Computed values

At the rev-vdW-DF2//r²SCAN+rVV10 level, the reaction SiH3Cl(g) → SiH3* + Cl* (dissociative adsorption) at two neighbouring rebonded atoms at a step's foot (bare Si and bare Si) on Si(001)-(2×1):H surface with SB steps of the rebonded type, bare only at the reaction site (4.73 nm² surface cell) (remark: not checked against measurements) shows an adsorption energy before reaction, E(adsorbed) − E(separated) of -0.31 eV and a reaction energy relative to the separated reactants of -2.57 eV. According to RPBE//r²SCAN+rVV10, the reaction O-Hf(C5H5)(NMe2)2* + O3 → O-Hf(C5H5)(NMe2)(NMeCH2-OOOH)* (oxidant's insertion; following O-H* + HfCp(NMe2)3 → O-Hf(C5H5)(NMe2)2* + HNMe2; the grafted Hf is bonded to two O of the surface) on hydroxylated monoclinic HfO₂(1̄11) with 2.3×10¹⁴ cm⁻² terminal and 2.3×10¹⁴ cm⁻² bridging OH groups (1.31 nm² surface cell) (remark: not checked against measurements; an electron probably moves on adsorption; its electronic state is in doubt; the surface has already gained unpaired spins) has an adsorption energy before reaction, E(adsorbed) − E(separated) of -0.59 eV. According to r²SCAN+rVV10, the etch step (*O)3GeF + HF(g) → (*O)2GeF2 + *OH (HF breaking the Ge-O back bond; Ge in place of the reacting Si atom) on single-silanol-terminated (101) surface of α-cristobalite SiO₂ with a hydroxyl density of 4.9 nm⁻² (1.63 nm² surface cell) (remark: not checked against measurements) has an E_ads = E(surface + reactant) − E(surface) − E(reactant) of -0.69 eV, a reaction energy from separated reactants to product of -0.25 eV and a reaction energy at the most favourable site found (product relative to separated reactants) of -0.35 eV. At the HSE06-D3(BJ)//r²SCAN+rVV10 with a ωB97M-V cluster correction level, the etch step (*Si)SiCl3 + H(g) → *Si• + SiHCl3(g) (H• breaking the last Si-Si back bond; once the site has reacted with 2 Cl2) on Si₀.₅Ge₀.₅(100)-(2×1), with one Cl on each dimer atom (1.22 nm² surface cell) (remark: not checked against measurements; includes the strain of a crowded layer; one random arrangement of the alloy) shows an E_ads of the reactant prior to reaction (more negative = stronger binding) of 0.01 eV.